Simulation summary

Task: estimate the DFT-HSE06 result for C(O)-S(O) in low quartz (silica) (charge +1, spin 1/2, about C1 symmetry, nucleus: O with 2 Si at 1.58 to 1.63 Å, 3.98 Å from the atom with the most spin).
Answer: p-projected spin magnetization within the atom's PAW sphere 0.009 electrons

Q: What does ωB97X-D3(BJ) give for the saddle point for the gas-phase SiHCl3 + Ga(CH3)3 → SiCl3CH3 + GaH(CH3)2 ligand-exchange reaction (singlet PES)?
A: The Ga-H distance (forming bond) is 1.69 angstrom and the Mayer bond order (MBO) of the Ga–H bond being formed is 0.42.

Q: What does r2SCAN-D4//ωB97X-D3(BJ) give for gaseous V(NCO)4 (name: tetrakis(isocyanato)vanadium) (remark: not checked against measurements)?
A: The ionization energy without geometry relaxation is 8.18 eV, the adiabatic ionization energy is 7.99 eV, the vertical EA is 3.09 eV, the AEA is 3.58 eV and the vertical detachment energy (VDE) of the anion is 4.10 eV.

Task: estimate the r2SCAN ΔSCF result for Mg on Ga's site next to Sn on Ga's site in wurtzite GaN (P63mc) (charge 0, atom: N with 2 Ga at 1.93 Å, 1 Sn at 2.01 Å and 1 Mg at 2.06 Å, 2.0 Å from the defect) (remark: such values missed their lab check).
Answer: N 1s core-level shift relative to the perfect crystal -0.18 eV, initial-state term of ΔE_B(N 1s) (defective minus perfect crystal) -0.22 eV and screening contribution to the N 1s binding-energy shift with respect to the pristine crystal 0.04 eV

Task: estimate the LAK on r2SCAN geometries result for I-doped SnO2 (P42/mnm, 1.04% of O sites substituted, 5.7×10²⁰ cm⁻³) (neutral dopant superlattice, lattice fixed at the undoped r2SCAN value, C_s site, without SOC) (remark: not checked against measurements; another form is close in energy, and other methods may prefer it).
Answer: calculated mean energy of the in-gap impurity band above the valence band maximum 0.21 eV, calculated bottom of the impurity band in the band gap, measured from the valence band maximum 0.19 eV, calculated maximum energy of the in-gap impurity band (IB), referenced to E_v 0.24 eV, occupied fraction of the impurity-derived gap states 100 %, percentage iodine character of the dopant-induced band in the gap 34 % and in-gap IB weight on the NN atoms of I 2 %

Task: estimate the rev-vdW-DF2 result for atomic Cl adsorbed on Al/Cu-terminated η2-CuAl(001) (axes b < c < a) (remark: this method missed its lab check on binding energies).
Answer: harmonic free energy of adsorption at 10 Pa and 200 °C -3.10 eV, harmonic free energy of adsorption at 10 Pa and 300 °C -2.90 eV and harmonic free energy of adsorption at 10 Pa and 400 °C -2.71 eV

Task: estimate the r2SCAN+rVV10 on rescaled rev-vdW-DF2 geometries result for the Hf_Al defect 4.2 Å beneath the Al/Ru-terminated (110) surface of RuAl (remark: the same calculation in rev-vdW-DF2 missed its lab check on pure metals; the slab may have a lower magnetic state).
Answer: substitution energy E_sub (Hf on the Al site, elemental solid reference states) -0.40 eV

Task: estimate the RPBE on rescaled rev-vdW-DF2 geometries result for the Co/Si-terminated CoSi2(110) slab with As substituted for one of its top-layer Si atoms (remark: the same calculation in rev-vdW-DF2 missed its lab check on pure metals).
Answer: E_form(As_Si) with respect to AsH3(g) − 3/2 H2(g) and solid Si -0.69 eV and solute segregation energy (zero at the corresponding site 3.8 Å deep, negative where this site is more stable) -1.16 eV

Task: estimate the LAK with a full core hole on r2SCAN geometries result for an O atom (neighbours Zn at 1.93 Å (which has 4 O), Zn at 2.01 Å (4 O), Zn at 2.03 Å (4 O), Zn at 2.27 Å (4 O)) in amorphous Ga-Zn oxide (Ga:Zn = 1:2) (defect-free, quenched sample 1, 1 eV broadening, energy scale calibrated to ZnO's measured peak) (remark: not checked against measurements; a learned potential made the glass).
Answer: O K-edge σ_abs at peak 1 of 2 1.08 Mb and maximum cross-section σ_max of O K-edge absorption peak 2 of 2 0.85 Mb

Q: What does r2SCAN+rVV10 give for the ligand transfer Cl* + Hdmae → dmae* + HCl (dmae = 2-dimethylaminoethoxide), which hands dmae to a top Cu atom (originally bonded to 3 Cl) on (110) facet of CuCl (in-plane supercell area: 1.60 nm2) (remark: this method missed its lab check on barriers; a bond has opened before the start, over an unknown barrier; a lower path may exist; other bonds change too; the saddle may be that of another motion; the whole slab distorted, so it may not be the real surface)?
A: The activation energy E_a, referenced to the adsorbed state is 1.79 eV.

Task: estimate the HSE06-D3(BJ)//r2SCAN+rVV10 result for the ligand transfer F* + B(CH3)3 → CH3* + BF(CH3)2, which hands CH3 to a top In atom (originally bonded to 6 F) on (01-12) facet of InF3 (in-plane supercell area: 1.17 nm2) (remark: r2SCAN+rVV10 missed its lab check on barriers; a more strongly bound state lies off this path).
Answer: max_(i<j) (E_j − E_i) along the reaction path, including desorption 0.65 eV

Task: estimate the DFT-HSE06 result for a missing Si atom close to the Si4O5N2/Si(001) heterointerface (0.6 Å into the Si from interface 2, at a site bonded to 2 O + 2 Si, Fermi level at the VBM of Si, against Si) (remark: one site in one model; includes a wider rearrangement of the stack; its rebonding leaves an atom further out short of a bond; not checked against measurements).
Answer: defect formation energy in charge state +2 3.62 eV

Task: estimate the HSE06 on r2SCAN geometries result for a Zn atom (bonded to 5 O at 1.90 to 2.43 Å) in amorphous indium-zinc oxide (1:1 In:Zn) (melt-quench model no. 5, without defects) (remark: such values missed their lab check; a learned potential made the glass).
Answer: nuclear quadrupole coupling constant C_Q of ⁶⁷Zn 23.1 MHz

Task: estimate the LAK on r2SCAN geometries result for an O atom (bonded to 2 Ga and 1 Zn; 2.79 Å from the defect) at an O vacancy holding one H (charge +1; as H on metal; the missing O was bonded to 3 Ga; nearest metals Ga at 1.6 Å, Ga at 1.9 Å, Ga at 3.0 Å, Ga at 3.2 Å and Ga at 3.6 Å) in amorphous Ga-Zn oxide (Ga:Zn = 5:1) (remark: such values missed their lab check; a learned potential made the glass; includes a lasting rearrangement of the glass).
Answer: ¹⁷O C_Q -5.87 MHz

Q: What does r2SCAN + T-matrix and Boltzmann transport give for H on Sb's site in zinc-blende GaSb (F-43m) (neutral, H relaxed off the site, like an interstitial beside a vacancy) (remark: this method missed its lab check; rough, as an atom is too loosely held to be harmonic)?
A: The defect density threshold for 10% suppression of κ_ph at T = 300 K is 1e+18 per cm³ and the defect density threshold for 50% suppression of κ_ph at T = 300 K is 1.8e+19 per cm³.

Q: What does DFT-HSE06 give for vanadium at the Ti position in rutile (titanium dioxide) (total spin moment of 1 μB in the 0 charge state and 2 μB in the -1 charge state) (remark: depends on the cell's size; such values missed their lab check)?
A: The structural relaxation energy of the q = 0 state from the atomic positions of the q = -1 state is 1.03 eV, the Huang-Rhys parameter for charge state 0, from the relaxed geometry of charge state -1 is 31, the effective harmonic phonon energy of the q = 0 potential energy curve in the 0/-1 configuration coordinate diagram is 27 meV, the structural relaxation energy of the q = -1 state from the atomic positions of the q = 0 state is 1.20 eV, the Huang-Rhys parameter for charge state -1, from the relaxed geometry of charge state 0 is 43 and the effective harmonic phonon energy of the q = -1 potential energy curve in the 0/-1 configuration coordinate diagram is 23 meV.